DFT results

Within r²SCAN, monoclinic ZrTiFe2H2 (C2/m) is found to have an average bond length from Zr to its 4 closest atoms of 2.224 Å.